ordered Hf0.5Zr0.5O2 (space group Pc, #7), pair made of zirconium-site lanthanum and oxygen-site nitrogen, polar orthorhombic phase, Hf and Zr in alternate (001) planes, charge +1, spin 1/2, on the O site with 2 Hf and 2 Zr at a mean 2.19 Å, about C1 symmetry, nucleus: La with 7 O at 2.26 to 2.73 Å and 1 N at 2.67 Å, part of the defect, 2.67 Å from the atom with the most spin by HSE06 (remark: the isotropic part lacks core polarization) -> principal ¹³⁹La hyperfine value (smallest in size) -4.19 MHz, principal ¹³⁹La hyperfine value (middle in size) -8.91 MHz, principal ¹³⁹La hyperfine value (largest in size) -14.0 MHz
hexagonal lanthanum(III) oxide, lanthanum-site scandium, charge -1, spin 1/2, about Cs symmetry, nucleus: La with 7 O at 2.32 to 2.75 Å, 3.98 Å from the atom with the most spin, mean of 2 alike by HSE06 (remark: hardly checked against measurements for such a metal; the cell is far too small for this state; the orbital term is left out, and may be large; the isotropic part lacks core polarization) -> principal ¹³⁹La hyperfine value (smallest in size) 17.0 MHz, principal ¹³⁹La hyperfine value (middle in size) 17.8 MHz, principal ¹³⁹La hyperfine value (largest in size) 18.1 MHz